Calculated properties

[PBEsol] TiO2:B,F (rutile, 1 B_Ti + 1 F_O in 16 f.u.), lowest in energy of the configurations sampled, zero-stress P1 structure, undistorted rutile axes a ≤ b, monodomain at 0 K with strain held fixed (remark: the same calculation in r2SCAN+rVV10 missed its lab check; the rutile cell can't hold a distortion that may lower it; the cell is polar, so this may be a frozen ferroelectric's response; undoped rutile TiO2 comes out much too soft): smallest principal static dielectric constant ε_s,min = 125, intermediate principal value of the static permittivity tensor = 134, static dielectric constant ε_s (largest principal component) = 246